Computed values

Within transition-state theory with Eckart tunneling on r2SCAN-D4//ωB97X-D3(BJ), ligand exchange between TaF5 and SiH3N(CH3)2 to give Ta(N(CH3)2)F4 and SiH3F in the gas phase (remark: not checked against measurements; overstated, as the saddle lies below the reactants) is found to have a log10 of the high-pressure-limit rate constant (cm³ molecule⁻¹ s⁻¹) at 100 °C of -13.1, a log10 of the high-pressure-limit rate constant (cm³ molecule⁻¹ s⁻¹) at 200 °C of -13.6, a log10 of the high-pressure-limit rate constant (cm³ molecule⁻¹ s⁻¹) at 300 °C of -13.9 and a log10 of the high-pressure-limit rate constant (cm³ molecule⁻¹ s⁻¹) at 400 °C of -14.1.
gaseous SiH2(SiMe3) (name: dihydrido(trimethylsilyl)silicon) was studied in ωB97M-V//ωB97X-D3(BJ), where its adiabatic ionisation energy equals 6.93 eV.
ZrIn2 (I41/amd, tetragonal) (relaxed using the r2SCAN functional) was studied in HSE06 + Boltzmann transport with a constant relaxation time (remark: the same calculation in r2SCAN missed its lab check on Hall coefficients for a constant mean free path; a component's sign depends on the scattering that is assumed), where its low-field Hall coefficient R0 for H ∥ a at T = 295 K equals 2.69 ×10⁻¹⁰ m³/C, its low-field ordinary Hall coefficient RH at 295 K for B ∥ c equals -2.25 ×10⁻¹⁰ m³/C and its direction-averaged ordinary low-field Hall coefficient RH at 295 K (negative for electrons) equals 1.05 ×10⁻¹⁰ m³/C.
A C atom (bonded to 3 H and Ga; C-Ga 2.03 Å) of intact adsorbed GaMe3 on Ru(0001) with one hcp-bound O atom per four top-layer Ru atoms (2×2 periodicity) (surface coverage 0.99 nm⁻²) was studied in RPBE ΔSCF on r2SCAN+rVV10 geometries (remark: its lab check passed, but had no case like this; at best metastable, as a reacted form is lower), where its binding energy of the C 1s photoemission line (zero at the Fermi level, calibrated using one measured line) equals 282.85 eV.
Within r2SCAN+rVV10, layered hexagonal Ga0.75Sc0.25N alloyed with La (12.5% of the cation sublattice), flat layers imposed (cell and ions relaxed to zero stress, single Ga30Sc12La6N48 SQS cell) is found to have an effective coordination number around Ga of 3.6, an average bond length of Ga of 1.984 Å, an effective coordination number around La of 4.6, an average bond length of La of 2.364 Å, an effective coordination number around Sc of 4.5 and an average bond length of Sc of 2.135 Å.
interstitial H in amorphous InGaZnO4 of low density (5.24 g/cm³) (mean over sites) was studied in HSE06 (relaxed in HSE06) + transition-state theory with r2SCAN prefactors (remark: a learned potential made the glass; not checked against measurements; in r2SCAN it would probably ionise first at some sites; a larger cell would probably lower r2SCAN's barrier at some sites), where its log10(k/s⁻¹) for the lowest-barrier M–H → hydroxyl conversion at 100 °C, q = -1 equals -1.4, its log10(k/s⁻¹) for the lowest-barrier M–H → hydroxyl conversion at 250 °C, q = -1 equals 2.7 and its log10(k/s⁻¹) for the lowest-barrier M–H → hydroxyl conversion at 400 °C, q = -1 equals 5.1.
Within binary-encounter-Bethe (BEB) theory on Hartree-Fock orbitals with an ωB97M-V threshold, gaseous RhO(OH) (name: hydroxooxorhodium) (remark: not checked against measurements; Hartree-Fock's electronic state may differ from DFT's) is found to have a maximum total electron-impact ionization cross section of 7.80 Å² and an electron energy at the ionization cross section maximum of 94 eV.
the transition state of the gas-phase reaction Mo(MeCp)(CO)(NO) + Si(NH2)4 → MoH(NHSi(NH2)3)(MeCp)(CO)(NO) (singlet path; second reactant: a molecular model of an amino group; surface modeled: silicon nitride) was studied in ωB97X-D3(BJ), where its abs(ν_imag) equals 1154 cm^-1, its additional inter-reactant C–H bond distance equals 1.70 Å, its Mayer bond order for the additional inter-reactant C-H bond equals 0.23 and its Hirshfeld partial charge summed over the first reactant's atoms equals 0.14 e.
Within ωB97M-V//ωB97X-D3(BJ), the gas-phase dissociative electron attachment e⁻ + Me2C=CH2 → CH3CCH2 + CH3⁻ (parent molecule: isobutene) (remark: not checked against measurements) is found to have a thermochemical threshold Eth(0 K) of 4.18 eV.
the gas-phase reaction SF6 → SF5 + F was studied in PBE0-D3(BJ), where its r(S-F), leaving ligand, reactant geometry equals 1.566 Å, its total bond order to the leaving ligand (Wiberg-Mayer analysis) equals 0.63, its compliance-based force constant of the bond that breaks equals 482 N/m, its q_Bader(leaving ligand) in the reactant equals -0.69 e and its bond snapping energy (electronic, unrelaxed fragments) equals 429 kJ/mol.
An O atom (neighbours Zn at 2.03 Å (which has 4 O), In at 2.17 Å (5 O), In at 2.31 Å (4 O), In at 2.49 Å (5 O); 3.02 Å from the defect) at an O vacancy (charge +1; the missing O was bonded to 2 In and 1 Zn; nearest metals In at 2.0 Å, Zn at 2.1 Å, In at 2.3 Å, In at 3.1 Å and Zn at 3.8 Å) in amorphous In-Zn-O with In:Zn = 1:1 was studied in DFT-r2SCAN (remark: not checked against measurements; a learned potential made the glass; it may ionize in a larger cell; this form is never the stable one in HSE06), where its oxygen-17 isotropic hyperfine coupling (HFC) equals -62.1 MHz, its principal ¹⁷O hyperfine coupling constant of smallest magnitude equals -51.4 MHz, its ¹⁷O hyperfine coupling Ayy (intermediate-magnitude principal value) equals -51.5 MHz and its principal value of A(¹⁷O) with the largest magnitude equals -83.5 MHz.
One impact of a neutral 15 eV Ar atom on fluorinated monoclinic HfO2(-111), with 18.3 F per nm² (incident along the normal, aimed at a point 0.1 Å from the highest atom, which is F, on a line that passes 0.08 Å from F 1.8 Å above the top and 0.69 Å from Hf at the top, slab at 0 K, at the moment of the greatest force on the projectile) was studied in RPBE on r2SCAN geometries (remark: not checked against measurements; one trajectory, not a mean), where its potential energy change ΔE_pot from the resting slab and far-off projectile equals 8.54 eV.
the 8-formula-unit CaTiO3 perovskite supercell with 5 Zr substituted for Ti (SG P1, 1 SQS cell, unstressed, pc axes a ≤ b ≤ c) was studied in PBEsol on r2SCAN+rVV10 geometries (remark: not checked against measurements), where its site-averaged aa component of the Zr Born effective charge tensor equals 6.16 e, its average Born dynamical charge of Zr along b equals 5.86 e, its average Born effective charge of Zr along the c axis equals 5.98 e, its site-averaged aa component of the O Born effective charge tensor equals -2.84 e, its average Born dynamical charge of O along b equals -2.75 e and its average Born effective charge of O along the c axis equals -2.78 e.
The band of the wag of SiH2 bonded to two Ge (one mode per cell) at the reacting site after the step SiH2(g) → SiH2* (at neighbouring atoms of two dimers in one row (bare Ge and bare Ge)) on bare silicon (001) surface with a 2×1 reconstruction (cell area 2.4 nm²) was studied in r2SCAN+rVV10 (remark: the product may have lower forms), where its ν̃_harm equals 636 cm^-1 and its harmonic wavenumber ν̃ of the deuterated analogue (D instead of H) equals 473 cm^-1.
Within ωB97X-D3(BJ), gaseous Ru(CH3O)(EtCp) is found to have an electric dipole moment of 1.55 D.
Within DFT-HSE06, oxygen vacancy (V_O) close to the interface between amorphous HfO2 and amorphous InGa3Zn2O8 (2.6 Å into the amorphous InGa3Zn2O8 from interface 2, total charge 0, reaction: the O vacancy + H2 → 2 H on its cations) (remark: one path at one site in one model; the H2 is bound to the site; not checked against measurements) is found to have an energy of the initial state with respect to the neutral site plus free H2 of 1.10 eV, a ΔETS vs. neutral site + H2(g) of 1.52 eV and a relative energy of the final state (zero: separated neutral site and H2 gas molecule) of 0.32 eV.